Simulation summary

formula	space group	system	functional	remark	result
orthorhombic Mg2Sc3Ni2	Cmmm, orthorhombic	(110) slab, thickness t = 7.2 Å	GGA-PBEsol	-	density of states within about 0.2 eV of the Fermi level 1.243 states/eV per atom; spin polarisation near the Fermi level 5.80 %; largest spin moment on one atom 0.241 μB
trigonal SrSn2Se3	P-3m1, trigonal	-	WC	doubtful: it includes the strain energy of another functional's geometry	energy of formation -1.0 eV per atom